Task: estimate the r²SCAN result for intermetallic Pd₄AgHg₂ (Immm, orthorhombic).
Answer: average bond length from Hg to its 12 closest atoms 2.875 Å

Q: What does BEEF-vdW give for HfAu4Hg (C2/m) (remark: doubtful: it relaxed to a cell whose proportions differ from the given one's by over 8%)?
A: The mean density of states in a window of roughly ±0.4 eV centred on E_F is 0.351 states/eV per atom.

Task: estimate the HSE06+D3(BJ) result for neutral antisite S on the Re sublattice (next to 6 S) in MoReS₃Se (Cm, monoclinic) (24-atom supercell).
Answer: mean density of states in a window of roughly ±0.4 eV centred on E_F 0.219 states/eV per atom

Q: What does r²SCAN give for neutral antisite Sc on the Co sublattice in intermetallic Sc₃Co₂Pd (P4/mmm, tetragonal) (24-site supercell, all Δμ = 0 relative to the elemental phases)?
A: The formation enthalpy is 2.14 eV.

Q: What does GFN1-xTB (tight binding) give for Ga₃Al₃P₂As₄ (Pmm2, orthorhombic)?
A: The G_VRH is 32.13 GPa, the E_VRH is 82.63 GPa, the Poisson's ratio (Voigt–Reuss–Hill average) is 0.286 and the Vickers hardness (empirical model) is 4.851 GPa.

Task: estimate the HSE06 result for the (001) surface of Ca2In2Bi3 (C2/m) (10.5 Å film) (remark: doubtful: it includes the strain energy of another functional's geometry).
Answer: surface energy σ 0.46 J/m2

Task: estimate the r²SCAN result for a neutral Se interstitial in potassium tin zirconium selenide K₂SnZrSe₄ (P2/m, monoclinic) (32-atom supercell).
Answer: net μ_spin per cell 0.001 μB and maximum atom-resolved spin moment 0.000 μB

Q: What does r²SCAN give for the strontium ruthenium nickel silicide SrRuNiSi₂ (I-4m2, tetragonal)?
A: The mean density of states in a window of roughly ±0.2 eV centred on E_F is 0.340 states/eV per atom.